When the Ti 2p3/2 XPS peak of C54-TiSi<sub>2</sub> is calculated with HSE06, the binding energy from the Fermi level is 453.42 eV. When In3AsP2 (Cc) is calculated with r²SCAN+rVV10, the isochoric specific heat at 298 K is 0.285 J/(g K). When BaSrMgTeO6 (F-43m) is calculated with r2SCAN (remark: signs depend on the cell's orientation), the second-harmonic coefficient (d14) is -0.40 pm/V. When electrons in Ba2Ni3O8 (C2/m) is calculated with r²SCAN+U + spin-orbit coupling (remark: The undoped crystal's own electrons and holes change the coefficient by 10 μV/K or more up to 10¹⁸ per cm³ at 600 K and up to 10¹⁹ at 900 K, and the second set's often at heavier doping and lower temperature too. Those values hang on the gap, and on giving electrons and holes the same relaxation time. HSE06 gives these bands a gap of 2.23 eV), the Seebeck coefficient at 600 K (doping 1e+18 per cm³) is -782 μV/K, the Seebeck coefficient at 600 K (doping 1e+19 per cm³) is -611 μV/K, the Seebeck coefficient at 600 K (doping 1e+20 per cm³) is -413 μV/K and the Seebeck coefficient at 600 K (doping 1e+21 per cm³) is -221 μV/K. We ran r²SCAN + spin-orbit coupling on electron transport in monoclinic GaAlO<sub>3</sub> and found that its Seebeck coefficient at 300 K (doping 1e+18 per cm³) is -358 μV/K, its Seebeck coefficient at 300 K (doping 1e+19 per cm³) is -173 μV/K and its Seebeck coefficient at 300 K (doping 1e+20 per cm³) is -50 μV/K. We ran r2SCAN on tetragonal YBi<sub>2</sub>O<sub>4</sub>Br (P4/mmm, no. 123) (at T = 300 K) and found that its median speed (heat carriers along the best direction) is 2.0 km/s and its median lifetime (heat carriers along the best direction) is 15 ps. We ran r2SCAN on CaPtPb (Pnma) and found that its formation energy is -0.80 eV per atom. When cubic K<sub>3</sub>BiO<sub>3</sub> (I-43m, no. 217) is calculated with r2SCAN, the strongest Raman line is 586 cm-1, the strongest Raman line percent of area is 32, the strongest Raman line efficiency is 130 ×10⁻⁹ per cm per sr, the total Raman efficiency is 410 ×10⁻⁹ per cm per sr and the mean electronic permittivity is 2.99.